Simulation summary

## tetragonal AlGaMnCr3 (110) (space group P4mm, tetragonal), slab thickness = 8.2 Å
PBEsol results
remark: doubtful
γ_surf: 2.32 J/m2

## trigonal dicalcium nitride hydride (10-10) (space group P-3m1, trigonal), slab thickness = 9.0 Å
LDA results
remark: doubtful: it includes the strain energy of another functional's geometry
γ_surf: 0.91 J/m2